formula & space group & system & theory & remark & result \\
\hline
an extra B atom in amorphous Ti35Si22N43 & - & in one cell, at the highest saddle of the easiest endless path, with nearby atoms N 1.90, Si 1.96, Ti 2.03, Si 2.09, Ti 2.16, Ti 2.24 Å away & r²SCAN & a learned potential made the glass & lowest of three B normal-mode frequencies (imaginary), host fixed 27 1/cm; rigid-host ν_vib(B) for the middle of the three modes 546 1/cm; B vibrational frequency (frozen host, highest of three modes) 820 1/cm \\
rutile F2Mg & - & gold interstitial (Au_i), under the most favourable growth conditions for the dopant, Δμ_Au = 0 eV relative to the elemental phase & r²SCAN with HSE06 band edges & a lower state may be missing; an unsure finite-size correction; the guest may have taken a host atom's site; not checked against measurements & E_f(q = +3, EF = E_VBM) -2.60 eV; E_f(q = +2, EF = E_VBM) -1.60 eV \\
non-crystalline In–Ga–Zn oxide with [In]:[Ga]:[Zn] = 1:1:2 & - & Ga atom (bonded to 4 O at 1.82 to 1.87 Å), no defects, quench #8 & LAK on r²SCAN geometries & such values missed their lab check; a learned potential made the glass & NQCC C_Q for Ga-71 -13.8 MHz \\
Ru(0001), with a quarter layer of O in hcp hollows (2×2) & - & band of the Ru-O stretch of O bonded to four Ru (one mode per cell) at the reacting site after the step RuCp2 → Ru(C5H5)* + C5H5*, 1.0 nm² cell & rev-vdW-DF2 & such values missed their lab check in r2SCAN+rVV10; another conformer than in r2SCAN+rVV10; the product may have lower forms & harmonic normal-mode frequency 453 1/cm \\
wurtzite AlN & P63mc, No. 186 & phosphorus replacing nitrogen (PN), μ_tot(q = +4) = 0 μB, μ_tot(q = +3) = 1 μB & DD-r²SCAN & it has rearranged away from the named sites; the same atoms are lower as another defect; a lower electronic state was found; an unsure charge correction; such values missed their lab check & E_rel (q = +4, from the q = +3 geometry) 1.40 eV; E_rel (q = +3, from the q = +4 geometry) 2.77 eV \\
clean (111) surface of aluminum & - & surface Al atom (bonded to 6 Al, and to N of the adsorbate; 0.6 Å above the adsorbate-free surface's top heavy atom; one of 2 alike) beside intact adsorbed Ti(NMe2)4, at a coverage of 0.91/nm² & RPBE ΔSCF on r²SCAN+rVV10 geometries & its lab check passed, but had no case like this; partly dissociated, with a bond stretched by over 18% & Al 2p3/2 core-level binding energy relative to EF (calibrated against one experimental peak) 72.95 eV; Al 2p3/2 BE shift from the substrate signal 0.30 eV \\
bare Ir(111) & - & ordered monolayer of the carboxylic acid C12H24O3 (R-COOH → RCOO* + ½ H2, R = 11-hydroxyundecyl), 3.93 molecules per nm², 1 per cell & BEEF-vdW on rev-vdW-DF2 geometries & this kind of calculation missed its lab check; such changes were mostly too negative & work function change upon coating -2.95 eV \\
near-interface V_C at SiO2/4H-SiC(1-100) & - & 0.2 Å into the 4H-SiC from interface 1, at a site bonded to 1 O + 3 Si, Fermi level at the VBM of 4H-SiC, against graphite & HISS & one site in one model; the defect moves or rebonds away from this site; not checked against measurements & formation energy (q = +2) -3.82 eV \\
the second intermediate in the aqueous cleavage of the Si-N bond of SiF3-NHSiH3 (a cluster model of silicon nitride) by acid hydrolysis with H3O⁺ & - & 1 further explicit water, etchant at 1 mol/L, associative path; at this point: adduct & ωB97M-V/SMD//B3LYP-D4 & - & Wiberg bond index of the Si–N bond to the leaving group 0.46; net atomic charge of the silicon centre from intrinsic atomic orbitals 2.03 e; charge of the departing N atom in the intrinsic atomic orbital basis -0.94 e; Wiberg bond index of the newly formed Si–O bond 0.67 \\
loss of one H atom from adsorbed H2O to the Mo(110) surface, leaving OH* and H*, at a N(CH3)2 precoverage of 4.5 per nm² & - & surface cell area 1.12 nm² & harmonic transition-state theory on optB88-vdW//rev-vdW-DF2 & the same calculation in rev-vdW-DF2 missed its lab check on clean surfaces' barriers; the layer rearranges into a higher form than its reference, and a lower one may exist & base-10 logarithm of the forward reaction rate constant in s⁻¹ at 200 °C 9.8; base-10 logarithm of the forward reaction rate constant in s⁻¹ at 300 °C 10.2; base-10 logarithm of the forward reaction rate constant in s⁻¹ at 400 °C 10.5; log10 of the site-normalized backward rate constant in s⁻¹ at unit coverages, 300 °C -1.5 \\
zircon-type HfO4Si & - & defect pair of boron replacing silicon and the hydrogen interstitial (B_Si–H_i), charge -1, spin 1/2, about C1 symmetry, nucleus: H with 1 O at 0.97 Å, part of the defect, 2.1 Å from the atom with the most spin & HSE06 & this charge is never the stable one & ¹H HFC Axx (principal value of smallest magnitude) -1.98 MHz; intermediate-magnitude principal value of the ¹H hyperfine tensor -2.96 MHz; largest-magnitude eigenvalue of A(¹H) 4.89 MHz \\
TiN(111) with a complete NH monolayer at the would-be N positions & - & O atom (in CO2; bonded to C, and to 3 Ti of the surface) of reacted CO2 (turned into CHNO2 (with NH from the slab, on Ti)), at a coverage of 1.08/nm² & r²SCAN+rVV10 & an idealized termination; other products may be lower & r(O-C) 1.48 Å; interatomic distance of the O-Ti bond (adsorbate to substrate) 2.13 Å; height relative to the topmost heavy atom of the surface before adsorption 0.0 Å \\